Simulation summary

Calculations on a near-interface Si-O bond in monoclinic HfO2(001) on a-SiO2 (0.6 Å into the amorphous SiO2 from interface 1, total charge 0, reaction: Si-O + HF → Si-F + H-O) with r2SCAN (remark: one path at one site in one model; the bonds that change differ from those named; an end point may not be fully relaxed; the path dips below its end; only H's modes are counted, with one too many at the saddle; not checked against measurements) yield a ZPE(TS) − ZPE(initial state), H isotope of -0.035 eV, a ΔZPE of the forward barrier for D of -0.025 eV, a zero-point energy correction to the reverse barrier for hydrogen of -0.036 eV, a zero-point energy correction to the reverse barrier for deuterium of -0.025 eV, a zero-point energy contribution to ΔE of reaction, with hydrogen of 0.001 eV and a ZPE correction to ΔE_rxn with D in place of H of 0.001 eV.
Calculations on a Ge dangling bond (backed by two Si and one Ge) near the interface of SiO2 on relaxed Si0.5Ge0.5(001) (0.5 Å into the Si0.5Ge0.5 from interface 2, total charge -1, reaction: Ge-H + H in a bond of the channel → bare Ge + H2) with r2SCAN (remark: one path at one site in one model; the bonds that change differ from those named; may include a change elsewhere in the stack; only H's modes are counted; the same calculation in HSE06 missed its lab check) yield a ZPE(TS) − ZPE(initial state), H isotope of -0.122 eV, a ΔZPE of the forward barrier for D of -0.086 eV, a zero-point energy correction to the reverse barrier for hydrogen of -0.011 eV, a zero-point energy correction to the reverse barrier for deuterium of -0.008 eV, a zero-point energy contribution to ΔE of reaction, with hydrogen of -0.110 eV and a ZPE correction to ΔE_rxn with D in place of H of -0.078 eV.